With MACE-MPA-0 (machine-learned potential), we obtain for tantalum niobium selenide (TaNbSe5) (Imma, No. 74) a shear modulus (VRH average) of 22.98 GPa and a Young's modulus E in the Hill approximation of 59.42 GPa.

With GGA-PBEsol, we obtain for STe2Zn3 (P3m1, No. 156) an a-axis length of 4.135 angstrom, a c-axis lattice parameter of 10.11 angstrom, a crystallographic density Dx of 5.360 g/cm^3 and a mean distance to the closest neighbouring atom of 2.472 angstrom.

Calculations on rock-salt scandium monocarbide (Fm-3m, No. 225) with WC yield a DOS within ~0.2 eV of EF of 0.688 states/eV per atom and an average band velocity magnitude at EF of 5.781 10⁵ m/s.

Calculations on hafnium iron germanide (HfFeGe) (P-62m, No. 189) with r²SCAN yield a DOS within ~0.2 eV of EF of 0.715 states/eV per atom, a spin polarisation in the vicinity of the Fermi level of -72.39 % and a max. atomic spin moment ms of 2.346 μB.